Calculated properties

S diffusion along the Σ13 (431)[-111] symmetric tilt grain boundary in fcc Cu | r²SCAN (remark: this method missed its lab check) | migration barrier of the pair of substitutional S and a vacancy on Cu sites (along [-111]) 1.17 eV | migration barrier of the pair of substitutional S and a vacancy on Cu sites (along [2-57]) 1.17 eV